LAK on r²SCAN geometries predicts that an O atom (bonded to 2 In and 1 Zn; 2.67 Å from the defect) at interstitial H (charge -1; as H on metal; nearest metals Zn at 1.7 Å, In at 1.8 Å, Ga at 3.0 Å, Zn at 3.0 Å and Ga at 3.5 Å) in amorphous phase of InGaZnO$_{4}$ (270 K/ps quench) (remark: such values missed their lab check; a learned potential made the glass; usually not the lowest form at this charge) has a ¹⁷O NMR quadrupolar coupling parameter C_Q of 4.75 MHz.